Compound; Symmetry; System; Functional; Remark; Result
antipolar orthorhombic (Pbca) HfO2 with Sn on 6.25% of the cation sites; -; clamped to the polar phase's (001) plane at +2% biaxial strain, in its own lowest orientation, one quasi-random Hf30Sn2O64 cell; r²SCAN+rVV10; -; "Q_Bader(Sn), mean 2.58 e; Q_Bader(Hf), mean 2.73 e; Q_Bader(O), mean -1.36 e"
gaseous SiF3Cl; -; name: chlorotrifluorosilane; binary-encounter-Bethe (BEB) theory on G0W0 levels//ωB97X-D3(BJ); this method missed its lab check; peak value of the total electron ionisation cross-section Q_ion 8.34 Å²
reaction 3 Al(CH3)3(g) + 1/2 [ScBr3]2(g) → Al3Sc(s) + 3 C2H6(g) + 3 CH3Br(g); -; -; CCSD(T) with measured sublimation enthalpies and rev-vdW-DF2's formation energy of the solid; -; change in enthalpy on reaction, ΔH, at 298 K 2.66 eV
β-Si3N4(0001) with 6.0 NH2 and 6.0 NH per nm²; -; "band of the rock of CH3 bonded to Si (the higher in wavenumber of 2 such; 2 modes per cell) at the reacting site after the step N-H* + SiMe3(NMe2) → N-SiMe2(NMe2)* + CH4, 1.5 nm² cell"; r²SCAN+rVV10; "such values missed their lab check in r2SCAN+rVV10; the product may have lower forms"; "lower end of the band's harmonic frequency range 844 cm^-1; highest harmonic normal-mode frequency within the band 855 cm^-1"
non-crystalline In-Ga oxide of metal composition In:Ga = 2:1; -; "In atom (bonded to 6 O; 2.71 Å from the defect) at interstitial H (charge -1; as a hydroxyl; nearest metals In at 2.5 Å, In at 2.7 Å, In at 2.7 Å, In at 2.7 Å and In at 2.8 Å)"; r2SCAN; "not checked against measurements; a learned potential made the glass; metals trap two of the electrons, and in HSE06 such forms are almost never as stable as charge +1; includes a lasting rearrangement of the glass; without the cell's charged background, about 0.2 eV higher per unit of positive charge; with the core hole its sign may differ"; "initial-state indium 1s core-electron binding energy minus its mean value in the film without defects -0.03 eV; In 1s BE shift (initial state only, same atom, defective minus pristine) -0.07 eV"
the reaction Hf(NH2)Br4* → Hf(HBr)(NH)Br3* on Hf/N-terminated HfN(100); -; -; rev-vdW-DF2; this method puts whole depositions too far uphill; reaction energy at infinite separation of the adsorbed species 1.69 eV
a Ga vacancy with added 3 H near the interface of Al2O3 on GaN(0001); -; 3.4 Å into the GaN from interface 1, the Ga face, (0001), of GaN against Al2O3; HSE06; "one site in one model; shallow levels aren't counted; includes a wider rearrangement of the stack"; "stable charge state at the VBM of GaN 2 e; q(E_F = E_CBM), GaN 0.00 e"
reaction NiCp2* → Ni(Cp)* + (Cp)* on Ni/Si-terminated NiSi(111) precovered with 2.6 N(CH3)2 per nm²; -; slab area 1.54 × 10⁻¹⁴ cm² per cell; optB88-vdW//rev-vdW-DF2; "the same calculation in rev-vdW-DF2 missed its lab check on clean surfaces' barriers; only an estimate, as no saddle converged"; transition-state energy relative to the adsorbed reactant 1.28 eV
SiH₂Cl₂* dissociation to SiH₂Cl* + Cl* over Si-precovered, Si-terminated TaSi₂(101̄2) (11.8 adatoms/nm²); -; slab area 1.53 × 10⁻¹⁴ cm² per cell; rev-vdW-DF2; this method missed its lab check on clean surfaces' barriers; "transition-state energy relative to the adsorbed reactant 0.61 eV; reverse activation barrier from the separately adsorbed products 1.64 eV; transition-state energy referenced to the vapour-phase reactant 0.13 eV"
Al(Me-amd)I adsorbed on Al/Cu-terminated θ-CuAl2(101); -; Me-amd: N,N'-dimethylacetamidinate; rev-vdW-DF2; -; "nearest-neighbour Al_ads–Cu_surf distance 2.33 Å; d_min(Al_ads-Al_surf) 2.90 Å; nearest-neighbour N_ads–Al_surf distance 2.08 Å; longest intra-adsorbate Al-N bond length 2.06 Å; longest intra-adsorbate C-N bond length 1.48 Å; aluminum–carbon bond length in the adsorbate 2.45 Å"
wurtzite GaN; P63mc; In on Ga's site next to a vacancy of Ga, charge -2, spin 1/2, about Cs symmetry, nucleus: N with 3 Ga at 1.85 to 1.86 Å, 3.41 Å from the atom with the most spin, mean of 2 alike; HSE06; -; "nitrogen-14 hyperfine interaction tensor eigenvalue closest to zero 1.83 MHz; ¹⁴N principal hyperfine coupling constant (middle by magnitude) 1.84 MHz; A(¹⁴N) principal value (largest in magnitude) 7.00 MHz; core contribution to A_iso(¹⁴N) -1.64 MHz"
amorphous Ga-Zn oxide (Ga:Zn = 2:1); -; O atom (bonded to 3 Ga at 1.84 to 2.02 Å), defect-free, quenched sample 7; LAK on r²SCAN geometries; "such values missed their lab check; a learned potential made the glass"; ¹⁷O quadrupolar coupling constant C_Q 5.39 MHz
gaseous W(OH)4; -; name: tetrahydroxotungsten; binary-encounter-Bethe (BEB) theory on G0W0 levels//ωB97X-D3(BJ); not checked against measurements; "total electron ionization cross section at 8 eV 0.251 Å²; total electron ionization cross section at 10 eV 0.774 Å²; total electron ionization cross section at 12 eV 1.27 Å²; total electron ionization cross section at 15 eV 2.81 Å²; total electron ionization cross section at 20 eV 5.64 Å²; total electron ionization cross section at 30 eV 9.63 Å²"
Si(100)-(2×1), with one H on each dimer atom; -; reaction Si-H* + AlCl3 → Si-Cl* + AlHCl2 (ligand's swap with surface hydrogen), 1.18 nm² cell; r²SCAN+rVV10; not checked against measurements; "activation energy E_a measured from the adsorbed state 0.87 eV; transition-state energy relative to the separated reactants 0.11 eV; reverse energy barrier from the product state before desorption 0.33 eV; overall activation energy (maximum energy increase from any state to any later state, including desorption) 1.36 eV"
non-crystalline Ga-Zn oxide of metal composition Ga:Zn = 1:2; -; Zn atom (bonded to 4 O at 1.93 to 2.09 Å), pristine structure from quench run 4; r²SCAN with semicore states; "such values missed their lab check; a learned potential made the glass"; C_Q (e²qQ/h) of ⁶⁷Zn 37.7 MHz
non-crystalline SiO₂ with free OH at an areal density of 1.4 nm⁻²; -; "etch step (*O)SiF3 + HF(g) + NH3(g) → *OH + NH3(g) + SiF4(g) (HF breaking the last Si-O back bond, with NH3 as the proton's relay; once the site has reacted with 2 HF), scission of the 1.59 Å bond at the Si with starting bonds Si-F 1.56, 1.57, 1.58 Å and Si-O 1.59 Å, in-plane cell area 1.45 nm²"; r²SCAN+rVV10; "this method missed its lab check on barriers; a barrierless path may exist; a higher saddle may lie on the way; one patch of a glass that a learned potential made; one site of one small amorphous model; the saddle covers only a later part of the step; the surface is metastable, as it has a lower form"; "activation energy barrier with the start of the path taken as zero 0.49 eV; transition-state energy relative to the separated reactants -1.18 eV; overall activation energy (maximum energy rise from any state to any later state, desorption included) 1.71 eV"